{"formula": "Al substituting for Mo at the coincidence interface of tetragonal MoSi2(110) with bcc Ta(110)", "case": "most stable site, solute coverage 1 per 1.06 nm², surface-cell ratio 3:7, rotation angle 24.7°, Ta strain 1.4% and -3.1%", "xc": "DFT (r2SCAN)", "remark": "an idealized interface, with no sites tried inside the Ta", "shortest Al-Si distance from the solute [Å]": 2.61, "shortest Al-Ta distance from the solute [Å]": 2.77, "shortest Al-Mo distance from the solute [Å]": 2.97, "Bader charge of the Al solute [e]": 1.52, "Voronoi volume of the Al solute [Å³]": 14.6}